Simulation summary

Crystal & Symmetry & System & Functional & Remark & Result \\
\hline
one Na atom on a defect-free, freestanding hexagonal SiO₂ bilayer & - & - & r2SCAN+rVV10 & not checked against measurements & through-sheet diffusion barrier from where the atom lands 0.70 eV \\
greenockite (cadmium sulfide) & - & substitutional tantalum on the cadmium site (Ta(Cd)) & r2SCAN+rVV10 with HSE06 band edges & spin-orbit coupling matters here, and is left out; less sure for a partly filled d or f shell & E(+2/+1) - E_VBM 1.46 eV; E_CBM - E(+2/+1) 0.77 eV \\
polar Pca2₁ HfO₂ containing In on 6.25% of cation sites together with compensating O-site vacancies on 1.56% of O sites & - & zero stress, single Hf₃₀In₂O₆₃ SQS, homogeneous polarization switching via the tetragonal phase & HSE06 on r2SCAN+rVV10 geometries & not checked against measurements & ferroelectric switching barrier 62.8 meV per formula unit \\
monoclinic zirconia & P2₁/c & substitutional iron on the zirconium site (Fe(Zr)), charge +2, spin 3, about C1 symmetry, nucleus: Fe with 6 O at 1.80 to 2.21 Å, part of the defect and with the most spin & HSE06 & - & local spin population from Voronoi analysis 3.615 electrons; net s-electron spin within the atom's projector augmented-wave sphere 0.023 electrons; N_p↑ − N_p↓ in the atom's PAW sphere 0.023 electrons; d-orbital spin population in the atom's PAW sphere 3.538 electrons \\
C2H5SH adsorbed on the clean Cu₂O(111) surface & - & adsorbed without dissociation, 0.81/nm² & r2SCAN+rVV10 & distant slab atoms move, so it may depend on the cell's size; the surface is metastable, as it has a lower form & surface deformation energy 0.34 eV; adsorbate distortion energy 0.04 eV; interaction energy between the deformed adsorbate and the deformed surface -2.03 eV; dispersion component of the adsorption energy from the nonlocal correlation functional -0.29 eV \\
bare ruthenium(0001) & - & reaction RuCpEt(CO)2 → Ru(C5H5)Et(CO)* + CO* (RuCpEt(CO)2 = dicarbonyl(cyclopentadienyl)(ethyl)ruthenium), at a gas pressure of 10 Pa, in a 1.01 nm² simulation cell & transition-state theory on r2SCAN+rVV10 & this method missed its lab check on sticking probabilities & log10 of the pre-exponential factor for the reaction from the adsorbed state in s⁻¹ at 250 °C 13.0; log k (base 10, k in s⁻¹) for the surface reaction from the adsorbed state at 250 °C 12.5 \\
beta-silicon nitride & P6₃/m & boron–oxygen complex (B(Si)–O(N)), charge -1, spin 1/2, on the N site with 3 Si at a mean 1.74 Å, about C1 symmetry, nucleus: O with 2 Si at 1.63 to 1.64 Å, part of the defect, 2.71 Å from the atom with the most spin & PBEsol on HSE06 geometries & this charge is never the stable one & ¹⁷O Fermi contact term -8.05 MHz; anisotropic part b of the ¹⁷O hyperfine interaction (A∥ = a_iso + 2b) -0.45 MHz; ¹⁷O quadrupolar coupling constant C_Q -5.01 MHz; local spin population from Voronoi analysis 0.007 electrons \\
methylated amorphous SiO2 (a model of SiOCH), with 2.8 Si-CH3 and 1.4 OH per nm² & - & reaction BuCCH → C6H9* + H* (by C-H scission, opening one of the surface's Si-O bonds; BuCCH = 1-hexyne), 1.45 nm² cell & rev-vdW-DF2//r2SCAN+rVV10 & not checked against measurements; one patch of a glass that a learned potential made; the slab may have a lower form & ΔE, separated reactants → adsorbed products, annealed surface -0.37 eV \\